Calculations on MoSeTe (space group P-6m2) (+3.6% biaxial strain in the (0001) plane) with DFT (LDA) yield a lowest zone-center optical phonon frequency (negative if imaginary) of 31.62 cm⁻¹. Calculations on rhombohedral ordered CdSe$_{0.5}$Te$_{0.5}$ (space group R3m) (+1.2% isotropic strain within the (0001) plane) with bond-order (force field) yield a lowest zone-center optical phonon frequency (negative if imaginary) of 56.51 cm⁻¹. With SevenNet-0 (machine-learned potential), we obtain for orthorhombic ordered Hf$_{0.5}$Zr$_{0.5}$MoN$_{2}$ (space group Pmm2) a lowest zone-center optical phonon frequency (negative if imaginary) of 78.51 cm⁻¹. Calculations on MgGeN2 (space group P3m1) (at 6 GPa) with PET-OMat-S (machine-learned potential) yield a lowest zone-center optical phonon frequency (negative if imaginary) of 141.0 cm⁻¹. With PBE+D3(BJ), we obtain for hexagonal MoSSe (space group P$\bar{6}$m2) (+1.5% isotropic strain within the (0001) plane) a lowest zone-center optical phonon frequency (negative if imaginary) of 32.83 cm⁻¹. With MACE-MPA-0+D3(BJ) (machine-learned potential), we obtain for beta-tellurium trioxide (under +3.38% shear between [0001] and [11$\bar{2}$0]) a lowest zone-center optical phonon frequency (negative if imaginary) of 209.9 cm⁻¹. With DFT-PBE, we obtain for trigonal Sn$_{2}$PbSeTe$_{2}$ (space group P3m1) a lowest zone-center optical phonon frequency (negative if imaginary) of -38.16 cm⁻¹. Calculations on LuAlO3 (space group R32) with DFT-PBE yield a lowest zone-center optical phonon frequency (negative if imaginary) of 135.2 cm⁻¹.